Computed values

Formula	Symmetry	System	Functional	Remark	Electron affinity χ [eV]
TlGaSSe	-	neutral point defect S_Se in a sheet, 36 atoms/cell	SCAN	doubtful	4.81
monoclinic In2GaAl2As5 (010) surface	Cm	8.3 Å thick	HSE06@PBE	-	3.72